Simulation summary

Zr6Ga2Al, slab cut parallel to the (10-10) plane, about 13 Å thick (on the ordered crystal's own axes); N12; DOS within ~0.2 eV of EF 1.466 states/eV per atom
CuClI(100) [P-1], 12.0 Å film; HSEsol (remark: doubtful: the run may have ended in a false, metastable or unconverged electronic or spin state); DOS within ~0.2 eV of EF 0.696 states/eV per atom
RhPt2Ga2 [P-3m1], (10-11) surface, 8.8 Å film; LDA; DOS within ~0.2 eV of EF 0.506 states/eV per atom
Zr2Ta3C5(110) [I4/mmm], 9.1 Å film; optB86b-vdW; DOS within ~0.2 eV of EF 0.243 states/eV per atom